DFT results

We ran AM05 on cubic nickel titanium antimonide NiTiSb (#216) (on the lattice of NiMnSb) and found that its wavenumber of the lowest-lying optical phonon at the Brillouin zone centre (negative if imaginary) is 226.5 cm^-1. We ran r2SCAN on trigonal magnesium antimonide and found that its wavenumber of the lowest-lying optical phonon at the Brillouin zone centre (negative if imaginary) is 76.76 cm^-1.